First-principles data

HSE06 gives Sn substituting for Nb (site 3 of 7) in Ti3Nb13 (Amm2) (1 in 26) (remark: doubtful: the cells may differ in a second way, such as a distortion that only some of them made, so their differences needn't come from the stated change) a DOS near EF (about ±0.4 eV) of 1.019 states/eV per atom.

r2SCAN+rVV10 gives a manganese-on-nickel substitution (site 1 of 4) in Ti₄Ni₄Ge₃Si₅ (Pm) (1-in-8 replacement) a DOS near EF (about ±0.4 eV) of 0.603 states/eV per atom.

r2SCAN gives LuAlLa₆O₂ (Pmma) a DOS near EF (about ±0.4 eV) of 0.828 states/eV per atom.

r2SCAN gives Cd substituting for Ga (9-fold site) in SrAu6Ga4 (P-6m2) (1 in 12) a DOS near EF (about ±0.4 eV) of 0.320 states/eV per atom.

r2SCAN predicts that a sodium-on-zirconium substitution in ZrIrPt₂ (P4/mmm) (1-in-8 replacement) has a DOS near EF (about ±0.4 eV) of 0.574 states/eV per atom.

r2SCAN+D3(BJ) gives Ta₃WS₆Te₂ (P1) a DOS near EF (about ±0.4 eV) of 0.492 states/eV per atom.

LDA gives a neutral silicon vacancy (site 3 of 4) in Ir₃RhSi₄ (Pm) (supercell of 32 atoms) a DOS near EF (about ±0.4 eV) of 0.459 states/eV per atom.

HSE06 predicts that ZrNiGa (P6̄2m) has a DOS near EF (about ±0.4 eV) of 0.308 states/eV per atom.

v2-sregTM gives MgZn2-type CaCd₂ a DOS near EF (about ±0.4 eV) of 0.496 states/eV per atom.

PBEsol+SOC predicts that Mn₃Fe₅ (Pmm2) has a DOS near EF (about ±0.4 eV) of 1.249 states/eV per atom and a maximum spin magnetic moment on a single atom of 0.006 μB.

WC gives Sb substituting for Pd (site 2 of 2) in TiAl3-type Pd3In (I4/mmm) (16.7% Sb) a DOS near EF (about ±0.4 eV) of 0.409 states/eV per atom.

HSE12s predicts that a neutral oxygen vacancy (site 3 of 3) in La₆CO₅ (C2/m) (supercell of 36 atoms) has a DOS near EF (about ±0.4 eV) of 0.328 states/eV per atom.

r2SCAN+SOC gives a neutral zirconium vacancy in ZrAgCu (P6̄m2) (supercell of 36 atoms) a DOS near EF (about ±0.4 eV) of 0.657 states/eV per atom.

rev-vdW-DF2 predicts that Ti5Ge3 (P63/mcm) has a DOS near EF (about ±0.4 eV) of 0.746 states/eV per atom.

BLYP gives a neutral nickel-on-hafnium antisite defect in HfRuNiSi₂ (I4̄m2) (supercell of 25 atoms) a DOS near EF (about ±0.4 eV) of 0.476 states/eV per atom.

SOGGA predicts that Au₂Al (Pnma) has a DOS near EF (about ±0.4 eV) of 0.226 states/eV per atom.

r2SCAN gives a neutral Sb interstitial in LaPt3Sb (I4mm) (25-atom cell) a DOS near EF (about ±0.4 eV) of 0.441 states/eV per atom.

r2SCAN+rVV10 predicts that a germanium-on-silicon substitution in Ca₂Pd₃Si (R3̄m) (1-in-4 replacement) has a DOS near EF (about ±0.4 eV) of 0.342 states/eV per atom.

optB86b-vdW gives TaV₃Fe₄P₄ (Pm) a DOS near EF (about ±0.4 eV) of 0.725 states/eV per atom.

HSE06 predicts that Sr3CaPd4Cu2Ge6 (Cm) has a DOS near EF (about ±0.4 eV) of 0.384 states/eV per atom and a ΔE_mix vs. Amm2 Ca₂Pd₂CuGe₃ and Amm2 Sr₂Pd₂CuGe₃ of -0.558 meV atom⁻¹.

r2SCAN gives a neutral palladium-on-aluminum antisite defect in ordered PdIn₀.₇₅Al₀.₂₅ (R3) (supercell of 32 atoms) a DOS near EF (about ±0.4 eV) of 0.368 states/eV per atom.

mBEEF predicts that La₃Co₂In₄ (P3) has a DOS near EF (about ±0.4 eV) of 0.792 states/eV per atom.

HSE06 predicts that a gallium-on-boron substitution in Mg₂Ir₅B₂As (P4/mbm) (1-in-12 replacement) has a DOS near EF (about ±0.4 eV) of 0.196 states/eV per atom.

LDA predicts that a ruthenium-on-germanium substitution in copper germanium sulfide (Cm) (1-in-5 replacement) has a DOS near EF (about ±0.4 eV) of 0.215 states/eV per atom.

HSE06 predicts that Nb5Ga3 (I4/mcm) has a DOS near EF (about ±0.4 eV) of 0.491 states/eV per atom.

HSE06 predicts that a neutral strontium vacancy in SrLaGe₄ (I4̄m2) (supercell of 30 atoms) has a DOS near EF (about ±0.4 eV) of 0.261 states/eV per atom.

r2SCAN+rVV10 predicts that I substituting for Te (next to 3 Sn) in HfSnSe2Te2 (P3m1) (1 in 8) has a DOS near EF (about ±0.4 eV) of 0.214 states/eV per atom.

LDA gives Li substituting for Mg (12-fold site) in Mg2Rh (P-62m) (1 in 18) a DOS near EF (about ±0.4 eV) of 0.359 states/eV per atom.

HSE06 gives a zirconium-on-calcium substitution in CaYSc₂Se₄ (P2/m) (1-in-4 replacement) a DOS near EF (about ±0.4 eV) of 0.395 states/eV per atom.

OFR2 gives B20 PdGa a DOS near EF (about ±0.4 eV) of 0.289 states/eV per atom.

r2SCAN predicts that a carbon-on-nitrogen substitution in Sr₆AuN (C2/m) (1-in-4 replacement) has a DOS near EF (about ±0.4 eV) of 0.751 states/eV per atom.

r2SCAN predicts that niobium diboride (P3̄m1) has a DOS near EF (about ±0.4 eV) of 0.332 states/eV per atom.